TiPBr, nanosheet / r²SCAN (remark: doubtful) / ionization potential 5.81 eV
GeC (space group P-6m2), sheet, 2 layers / HSE06@PBE (remark: doubtful) / ionization potential 4.97 eV
InI (space group Cmcm), (010) surface, 18.7 Å film / PBE0@PBE / ionization potential 5.08 eV
orthorhombic IrSbTe (010) surface (space group Pca2_1, no. 29), 12.8 Å thick / HSE06@PBE / ionization potential 5.32 eV
trigonal WSeTe (space group P-3m1, no. 164), nanosheet, 1-layer slab / rVV10 (remark: doubtful) / ionization potential 5.39 eV
monoclinic Bi3SbTe6 (space group Cm, no. 8), nanosheet, 2 monolayers / HSE06@PBE / ionization potential 5.01 eV
rhombohedral BeGeAs2 (11-20) surface (space group R3m, no. 160), 3.8 Å thick / revPBE / ionization potential 5.13 eV
rhombohedral Zr2Pt2GeSi (11-20) surface (space group R3m, no. 160), 8.7 Å thick / PBE / ionization potential 3.90 eV